DFT results

With ωB97X-D3(BJ), we obtain for gaseous SeO(OH)2⁺ (doublet, cation of: dihydroxooxoselenium) a minimum center–ligand bond length r(Se–O) of 1.690 Å, a longest center-to-ligand Se–O distance of 1.717 Å, a smallest O–Se–O bond angle of 96 deg and a maximum bond angle θ(O-Se-O) of 105 deg.

Calculations on gaseous SeO(OH)⁺ (singlet, cation of: hydroxooxoselenium) with ωB97X-D3(BJ) yield a minimum center–ligand bond length r(Se–O) of 1.562 Å, a longest center-to-ligand Se–O distance of 1.685 Å and an angle O-Se-O of 109 deg.